Simulation summary

Formula & Case & Functional & Remark & log10 of the rate constant from the adsorbed state in s⁻¹ at 250 °C \\
\hline
clean TiN(100) & reaction Mo(CO)6 → Mo(CO)5* + CO* at a full inhibitor layer of octylphosphonic acid (bound by OctPO3H2 → PC8H18O3* + ½ H2; 5.0 per nm²), 1.78 nm² supercell, gas pressure 10 Pa & transition-state theory on optB88-vdW//r²SCAN+rVV10 & not checked against measurements; a surface atom is drawn up, over an unknown barrier; from a constrained structure, not a true saddle; with estimated vibrations & -45.4 \\
bare Cu(111) & reaction [C5H7O2]* + Ru(tmm)(CO)3 → [C5H7O2]Ru(tmm)(CO)2* + CO (Ru(tmm)(CO)3 = tricarbonyl(trimethylenemethane)ruthenium) at a full inhibitor layer of acetylacetone (enol) (bound by Hacac → C5H7O2* + ½ H2; 2.7 per nm²), 1.48 nm² cell, gas at 10 Pa & transition-state theory on rev-vdW-DF2//r²SCAN+rVV10 & not checked against measurements; from a constrained structure, not a true saddle; with estimated vibrations & -6.6 \\
clean W(110) & reaction [C8H20NSi]* + HfCl4 → Cl* + [C8H20NSi]HfCl3* at a full inhibitor layer of (tert-butyl)(dimethylamino)dimethylsilane (bound by SiMe2(tBu)(NMe2) → SiC8H20N* + ½ H2; 2.0 per nm²), 1.48 nm² supercell, gas pressure 10 Pa & transition-state theory on rev-vdW-DF2//r²SCAN+rVV10 & not checked against measurements; an unconfirmed saddle; with estimated vibrations & -0.3 \\
amorphous SiO2 with 4.1 OH per nm² & reaction Ru(PhEt)(Et-chd) → Ru(PhEt)* + Et-chd (Ru(PhEt)(Et-chd) = (1-ethyl-1,4-cyclohexadiene)(ethylbenzene)ruthenium) at a full inhibitor layer of (dimethylamino)trimethylsilane (bound by SiMe3(NMe2) + H* → SiC3H9* + C2H7N; 2.8 per nm²), 1.45 nm² cell, gas at 10 Pa & transition-state theory on rev-vdW-DF2//r²SCAN+rVV10 & not checked against measurements; a higher saddle may lie on the way; crowded by its periodic images; from a constrained structure, not a true saddle; one patch of a glass that a learned potential made; the constraint may raise the top; the slab has a lower form; the true top may be higher; with estimated vibrations & -26.9 \\
a-HfO$_2$ (6.7 OH/nm²) & reaction [C4H9S]* + GaMe3 → Me* + [C4H9S]GaMe2 (GaMe3 = trimethylgallium) at a full inhibitor layer of butanethiol (bound by BuSH + OH* → C4H9S* + H2O; 3.3 per nm²), 1.19 nm² supercell, gas pressure 10 Pa & transition-state theory on optB88-vdW//r²SCAN+rVV10 & not checked against measurements; from a constrained structure, not a true saddle; one patch of a glass that a learned potential made; the products lie above the transition state; with estimated vibrations & 1.2 \\
Si$_{0.5}$Ge$_{0.5}$(100) with Si-OH and Ge-H on every dimer, zigzagging between the two sides of the row & reaction Ru(tmm)(CO)3 → Ru(tmm)(CO)2* + CO (Ru(tmm)(CO)3 = tricarbonyl(trimethylenemethane)ruthenium) at a full inhibitor layer of (dimethylamino)trimethylsilane (bound by SiMe3(NMe2) + H* → SiC3H9* + C2H7N; 3.3 per nm²), 1.22 nm² supercell, gas pressure 10 Pa & transition-state theory on ωB97M-V//r²SCAN+rVV10 & not checked against measurements; from a constrained structure, not a true saddle; one random arrangement of the alloy; with estimated vibrations & -47.7 \\
clean Mo(110) & reaction WCl5 → WCl4* + Cl*, 1.12 nm² supercell, gas pressure 10 Pa & transition-state theory on rev-vdW-DF2//r²SCAN+rVV10 & this method missed its lab check on sticking probabilities; a lower path may exist; a structure isn't fully relaxed; with estimated vibrations & 11.5 \\
clean Ru(0001) & reaction HfCp2Me2 → Hf(C5H5)Me2* + C5H5* (HfCp2Me2 = bis(cyclopentadienyl)dimethylhafnium) at a full inhibitor layer of acetic acid (bound by AcOH → C2H3O2* + ½ H2; 7.6 per nm²), 1.57 nm² supercell, gas pressure 10 Pa & transition-state theory on optB88-vdW//r²SCAN+rVV10 & not checked against measurements; a structure isn't fully relaxed; a surface atom is drawn up, over an unknown barrier; from a constrained structure, not a true saddle; the inhibitors move aside, over an unknown barrier; the top may be a constrained point on the way into the layer; with estimated vibrations & -50.7 \\